Q: What does HISS give for RbCoBiCl6(11-20) surface (space group No. 149) (thickness t = 13.4 Å) (remark: doubtful: it includes the strain energy of another functional's geometry)?
A: The specific surface energy is 0.1 J/m².

Q: What does r2SCAN give for VSiSb(100) surface (space group No. 129) (thickness t = 8.8 Å)?
A: The specific surface energy is 1.5 J/m².

Q: What does SOGGA give for Mn5Co2(110) surface (space group No. 15) (thickness t = 7.9 Å) (remark: doubtful: it includes the strain energy of another functional's geometry)?
A: The specific surface energy is 3.8 J/m².

Q: What does PBEsol give for ZrNi2Si2(100) surface (space group No. 139) (thickness t = 9.3 Å)?
A: The specific surface energy is 2.5 J/m².

Q: What does WC give for CaCoMnGe2(100) surface (space group No. 119) (thickness t = 7.9 Å) (remark: doubtful: it includes the strain energy of another functional's geometry)?
A: The specific surface energy is 1.6 J/m².

Task: estimate the r2SCAN result for LaIrSn(10-10) surface (space group No. 189) (thickness t = 12.9 Å).
Answer: specific surface energy 1.1 J/m²

Task: estimate the PET-OMAD-S (machine-learned potential) result for CuIn2Sb2(001) surface (space group No. 14) (thickness t = 8.4 Å).
Answer: specific surface energy 0.5 J/m²

Q: What does PBEsol give for MgZr3(100) surface (space group No. 59) (thickness t = 10.3 Å)?
A: The specific surface energy is 1.6 J/m².